Simulation summary

compound	space group	system	method	remark	result
beta-gallia	C2/m, no. 12	(S_O–V_Ga) defect complex, 4 O around the Ga site (mean 1.84 Å) and 3 Ga around the O site (mean 1.87 Å), M = 1 μ_B for charge 0, 0 μ_B for charge -1	r2SCAN + one-dimensional multiphonon theory with HSE06 coupling	the same atoms are lower as another defect; the host also self-traps holes; other routes probably dominate; such values missed their lab check badly, and real capture can be far faster	direct multiphonon hole capture cross-section at 300 K, charge state -1 1.4e-17 cm²
otherwise clean (112̄0)-oriented InN surface	-	reaction H2(g) + Cl* → H* + HCl(g) (exchange with a surface group; the molecule's H atom bonds to the surface group's Cl atom, and the rest of the molecule stays on the surface) at a surface In atom, N-H at a neighbouring site, 1.40 nm² periodic surface cell	r2SCAN+rVV10	the saddle covers only part of the step	zero-point vibrational energy (ZPVE) correction to the barrier height, measured from the adsorbed state -0.03 eV; change in the transition-state energy on including ZPE, versus separated reactants 0.06 eV
amorphous HfO₂ on an amorphous InGaZn₄O₇ substrate	-	O atom (bonded to 3 Zn at 1.98 to 2.08 Å and 1 In at 2.15 Å; 2.9 Å from the defect's centre; 5.7 Å into the amorphous InGaZn4O7 from the interface) at an O vacancy (charge 0; 5.5 Å into the amorphous InGaZn4O7 from the interface) in a stack	PBEsol ΔSCF on HSE06 geometries	atoms' shifts narrowly missed their lab check; one small model of the interface	EB − ⟨EB⟩ for O 1s (average taken inside the amorphous InGaZn₄O₇ without the defect) -0.22 eV; ΔE_init(O 1s) relative to the mean binding energy inside defect-free a-InGaZn₄O₇ 0.01 eV; final-state shift ΔEFS(O 1s) vs. the mean line inside a-InGaZn₄O₇ without the defect -0.23 eV
adsorbed CH₃N on Sc–Si-terminated ScSi(010) (lattice constants ordered c < a < b)	-	-	r2SCAN+rVV10//rev-vdW-DF2	the same calculation in rev-vdW-DF2 missed its lab check	formation energy referenced to gas-phase CH₄, NH₃ and H₂ 0.67 eV
hydroxylated monoclinic ZrO₂(1̄11) surface (4.5 bridging OH/nm²)	-	C atom (bonded to N and 2 C; C-N 1.35 Å, C-C 1.40 to 1.41 Å) of intact adsorbed benzotriazole, areal coverage of 0.75 per square nanometer	r2SCAN on r2SCAN+rVV10 geometries	at best metastable, as a reacted form is lower; a bond of the surface opens	Bader atomic charge q(C) in the electronic ground state 0.38 e; Bader charge of C with the core hole (hole charge included) -0.79 e; Bader electrons gained by the adsorbate upon core-hole creation (overestimates the charge transfer) 0.12
hafnium zirconate (HfZrO₄)	Pc, no. 7	(C_O–C_O) defect complex, polar orthorhombic phase, Hf and Zr in alternate (001) planes, charge +1, spin 1/2, on the O site with 2 Hf and 2 Zr at a mean 2.19 Å and the O site with 2 Hf and 2 Zr at a mean 2.19 Å, about C1 symmetry, nucleus: Hf with 6 O at 2.03 to 2.26 Å and 1 C at 2.43 Å, 2.43 Å from the atom with the most spin	DD-PBE0 on HSE06 geometries	hardly checked against measurements for such a metal; this charge is never the stable one; the isotropic part lacks core polarization	A_iso(¹⁷⁷Hf) -11.8 MHz; dipolar ¹⁷⁷Hf hyperfine coupling constant T (A∥ = a_iso + 2T) -0.53 MHz
ferroelectric orthorhombic hafnium dioxide	-	(N_O–Hᵢ) defect complex, charge +1, spin 1/2, on the O site with 3 Hf at a mean 2.10 Å, about C1 symmetry, nucleus: H with 1 N at 1.02 Å and 1 Hf at 2.56 Å, part of the defect, 1.02 Å from the atom with the most spin	r2SCAN on HSE06 geometries	this charge is never the stable one; the electron may be partly the host's own	¹H Fermi contact coupling -32.0 MHz; axial component b of the ¹H hyperfine tensor (with A∥ = a + 2b) 22.5 MHz; N↑ − N↓ in the atom's Voronoi cell 0.029 electrons
elemental silicon-I	-	(Au_Si–Te_Si) defect complex, charge +1, spin 1, about C3v symmetry, nucleus: Si with 4 Si at 2.32 to 2.36 Å, 3.69 Å from the atom with the most spin, mean of 3 alike	r2SCAN on HSE06 geometries	the ground state is unsure; the isotropic part lacks core polarization	²⁹Si isotropic hyperfine coupling constant 1.99 MHz; A_dip(²⁹Si) (A∥ = A_iso + 2A_dip) -0.52 MHz
amorphous In-Ga-Zn oxide (In:Ga:Zn = 3:1:1)	-	O atom (neighbours Ga at 1.84 Å (which has 4 O), Ga at 1.98 Å (5 O), In at 2.14 Å (6 O); 2.47 Å from the defect) at interstitial H (charge -1; as H on metal; nearest metals Ga at 1.8 Å, In at 1.9 Å, Zn at 3.0 Å, In at 3.4 Å and In at 3.4 Å)	HSE06 on r2SCAN geometries	such values missed their lab check; a learned potential made the glass; usually not the lowest form at this charge	C_Q (e²qQ/h) of ¹⁷O 3.64 MHz; electric-field-gradient (EFG) asymmetry η 0.65
polar orthorhombic (Pca21) ZrO₂ with Ba on 3.12% of the cation sites and W on 3.12% of the cation sites	-	zero stress, single Zr₃₀BaWO₆₄ SQS, single domain, axis 1 ∥ long axis, axis 3 ∥ P (fluorite reference)	r2SCAN+rVV10	-	clamped-ion contribution to the piezoelectric constant e33 0.65 C m⁻²; internal-relaxation part of the piezoelectric stress coefficient e33 -2.75 C m⁻²; clamped-ion elastic constant C33 415 GPa
hexagonal gallium mononitride	-	(Sc_Ga–Beᵢ) defect complex, charge +2, Cs symmetry, atom: the defect's Be, with 3 N and 5 Ga as neighbours	r²SCAN	-	on-site IFC along the stiffest principal axis (rest of the lattice fixed) 21.4 eV/Å²; on-site IFC (intermediate axis, other atoms fixed) 17.2 eV/Å²; minimum principal value of the onsite force-constant tensor Φii (all other atoms clamped) 8.53 eV/Å²
WO₂F₃(OH)³⁻ (aq)	-	spin-1/2, in a distorted octahedral environment	B3LYP-D4/C-PCM with no outer waters	-	largest harmonic wavenumber 3770 cm⁻¹
gas-phase abstraction Ru(dmbd)(CO)3 + F → Ru(CH3C(CH2)C(CH2)CH2)(CO)3 + HF	-	dmbd: 2,3-dimethylbutadiene	PW6B95-D3(BJ)//ωB97X-D3(BJ)	the same calculation in ωB97M-V missed its lab check on transition metals' reaction enthalpies	298 K reaction enthalpy -176.1 kJ/mol
reaction Mo(CH2CHCH2)Cp(CO)2* → Mo(CH2CHCH2)(CO)2* + (Cp)* on Mo(110) precovered with 4.6 O per nm²	-	1.75 nm² surface supercell	harmonic transition-state theory on r2SCAN+rVV10//rev-vdW-DF2	the same calculation in rev-vdW-DF2 missed its lab check on clean surfaces' barriers; the barrier may be too high, as the path starts above the reactants' lowest state; any barrier to entering the layer is left out; DFT didn't follow the whole path; may be too fast, as any rise to the separated fragments isn't counted	log10 of the reactive sticking probability at 300 °C, assuming no blocking by the layer 0.0
amorphous ternary oxide containing indium and gallium in a mole ratio of 1 to 1	-	O atom (neighbours In at 2.04 Å (which has 5 O), In at 2.10 Å (6 O), In at 2.11 Å (6 O)), undefected host, quenched structure no. 5, broadening width 1 eV, energies corrected to reproduce the experimental peak in ZnO	LAK with a full core hole on r2SCAN geometries	not checked against measurements; a learned potential made the glass	oxygen K-edge photoabsorption cross section at peak 1 of 3 0.79 Mb; O K-edge absorption cross section at the 2nd of 3 peaks 1.05 Mb; peak absorption cross section σ_peak at the oxygen K edge (3rd peak out of 3) 0.33 Mb
Si-site B complexed with H in the vicinity of the Si(001)–SiO₂ interface	-	located in Si, interface 1 at a distance of 7.8 Å	HSE	one site in one model; not checked against measurements	binding energy referenced to interstitial hydrogen 7.1 Å inside the silicon (positive when bound, Fermi level at the silicon valence band edge) 0.91 eV; binding energy relative to interstitial H at a depth of 7.1 Å in the Si (positive if bound) with the Fermi level at Si midgap 0.91 eV; binding energy EB in the n-type limit (EF at the Si CBM, reference: H interstitial 7.1 Å into the Si, positive means bound) 0.25 eV
slab model of the antipolar orthorhombic Pbca Hf₀.₅Zr₀.₅O₂ (001) surface (free-standing, 6 cation layers)	-	indexing cell 10.0 × 5.2 × 5.1 Å, Hf–Zr alternating-plane order, bare faces, 2 La-for-Hf and 1 O vacancy per 53 Å² cell, dopants in the second cation layer from the surface	LDA on r2SCAN+rVV10 geometries	not checked against measurements	solution energy (hexagonal La₂O₃ consumed, monoclinic HfO₂ formed) -0.395 eV per La; ΔE_vac(doped) − ΔE_vac(undoped) with ΔE_vac taken as dopant-side face minus far face 1.17 eV
the aqueous equilibrium [Sc(C3H2O4)(H2O)4]⁺ + H2O ⇌ [Sc(C3H2O4)(OH)(H2O)4] + H⁺	-	ligand, in any protonation state: malonate	r2SCAN-D4/SMD//B3LYP-D4 with 12 explicit outer waters	the same calculation in ωB97M-V/SMD missed its lab check; the method's mean absolute error on like measurements is 2.6 log units	acid ionization constant (pK_a) at 25 °C 5.8
a-InGaZnO (In:Ga:Zn = 1:4:1)	-	Ga atom (bonded to 4 O; 3.30 Å from the defect) at interstitial H (charge -1; as a hydroxyl; nearest metals Ga at 2.4 Å, In at 2.4 Å, Ga at 2.5 Å, Zn at 2.6 Å and Ga at 2.7 Å)	HSE06 on r2SCAN geometries	such values missed their lab check; a learned potential made the glass; metals trap two of the electrons, and in HSE06 such forms are almost never as stable as charge +1; the sign means little, as η is near 1	⁷¹Ga C_Q 14.6 MHz
bare Ag(111)	-	ordered monolayer of the sulfonic acid C6H6O3S (R-SO3H → RSO3* + ½ H2, R = phenyl), 3.47 molecules per nm², 1 per cell	BEEF-vdW on rev-vdW-DF2 geometries	not checked against measurements	grafting energy per molecule from the vapour onto the ungrafted surface (favourable when negative) -0.81 eV; substrate work function before coating 4.63 eV
diffusion of O along the Σ9 (221)[11̄0] symmetric tilt grain boundary of fcc Cu	-	-	r²SCAN	this method missed its lab check	diffusion activation energy along [11̄0], including any defect formation 0.13 eV; diffusion activation energy along [114̄], including any defect formation 0.99 eV; change in diffusion activation energy from bulk to boundary (direction of lowest activation energy) -0.46 eV; activation energy in the easiest direction minus the bulk value, plus the segregation energy -1.37 eV
wurtzite aluminium nitride	-	(B_Al–B_Al) defect complex, charge -1, spin 1/2, about C1 symmetry, nucleus: Al with 4 N at 1.88 to 2.01 Å, 3.18 Å from the atom with the most spin	HSE	this charge is never the stable one; the isotropic part lacks core polarization	smallest-magnitude principal value of the ²⁷Al hyperfine tensor 79.6 MHz; intermediate-magnitude principal component of A(²⁷Al) 79.6 MHz; largest-magnitude principal value of the ²⁷Al hyperfine tensor 88.9 MHz
a-InGaZnO (In:Ga:Zn = 4:1:1) with one O atom replaced by Cl	-	O site originally coordinated by four In atoms at 2.12, 2.15, 2.17 and 2.20 Å	r²SCAN	a learned potential made the glass; not checked against measurements; one site in one model; includes a lasting rearrangement of the glass	energy of reaction of ½Cl₂ with the oxygen vacancy of charge 0 to give a filled site of charge +1 (Fermi level at the bottom of the conduction band, negative if energetically favourable) -2.40 eV; energy of reaction of ½Cl₂ with the oxygen vacancy of charge +2 to give a filled site of charge +1 (Fermi level at the bottom of the conduction band, negative if energetically favourable) -0.91 eV
monoclinic ScAl₇N₈	Cm, no. 8	point defect Pd_Sc, alloy with ordered site occupancies	r²SCAN	the spin is unsure	number of unpaired spins in charge state +3 0.0; number of unpaired spins in charge state +2 1; number of unpaired spins in charge state +1 2; number of unpaired spins in charge state 0 3; number of unpaired spins in charge state -1 2; number of unpaired spins in charge state -2 1
α-cristobalite SiO₂(101) slab bearing 4.9 single silanols (≡Si-OH) per square nanometer of surface	-	band of the bend of OH bonded to Si (mixed with the rock of CH3 bonded to N; antisymmetric N-C stretch of CH3 bonded to N; the higher in wavenumber of 2 such; one mode per cell) at the reacting site after the step O-SiMe3* + ZrCp(NMe2)3 → O-Zr(C5H5)(NMe2)2* + SiMe3(NMe2) (earlier: SiMe3(NMe2) binds at O-H and loses NMe2 as HNMe2), 1.6 nm² supercell	r2SCAN+rVV10	such values missed their lab check in r2SCAN+rVV10; the product may have lower forms	harmonic frequency 1190 cm⁻¹
β-trisilicon tetranitride	-	(Al_Si–Si_N) defect complex, N site in a shell of 3 Si, mean radius 1.74 Å, charge states -1 and -2 with net moments of 1 μB and 0 μB respectively	HISS	one charge is never the lowest (negative U); the pair isn't bound at some charges; such values missed their lab check	structural relaxation energy of the q = -1 state from the atomic positions of the q = -2 state 1.06 eV; mean number of phonons emitted (Huang–Rhys factor) on relaxing in charge state -1 from the charge -2 geometry 35; effective phonon frequency ħΩ for charge state -1 in the -1/-2 configuration coordinate diagram 26 meV; structural relaxation energy of the q = -2 state from the atomic positions of the q = -1 state 1.11 eV; mean number of phonons emitted (Huang–Rhys factor) on relaxing in charge state -2 from the charge -1 geometry 37; effective phonon frequency ħΩ for charge state -2 in the -1/-2 configuration coordinate diagram 26 meV
reactant complex of the gas-phase abstraction MoHCp(CO)3 + NH2 → MoCp(CO)3 + NH3	-	calculated as a doublet	PBE0-D3(BJ)//ωB97X-D3(BJ)	not checked against measurements	ΔH(298 K) relative to separated reactants -11.1 kJ/mol
gaseous Sb(NCO)3⁺	-	doublet, cation of: tris(isocyanato)antimony	ωB97X-D3(BJ)	-	ZPE 1.092 eV
diamond (carbon)	-	point defect Pd_C, spin-polarized, total moment 3 μB at charge state -1 and 2 μB at charge state -2	HISS	this method missed its lab check	(-/2-) thermodynamic transition level above the valence band edge 5.60 eV; (-/2-) thermodynamic transition level below the conduction band edge 0.42 eV
interstitial C in a stack of monoclinic HfO₂(010) between TiN(001) electrodes with 3.7 extra O per nm²	-	in the outermost electrode plane at interface 1, 9.4×10¹³ cm⁻²	GGA-PBEsol	one site in one model	Bader charge of the C atom -0.64 e
the reaction Hf(CH3)* → Hf(CH2)* + H* on Si-terminated HfSi(210) (axes b < c < a)	-	-	RPBE//rev-vdW-DF2	this method puts whole depositions too far uphill	ΔE_rxn (species adsorbed separately) 0.59 eV
ZrC	Fm-3m	interstitial Li	PBEsol on r2SCAN geometries	not checked against measurements	Li defect formation energy (reference: elemental bulk Li) 3.22 eV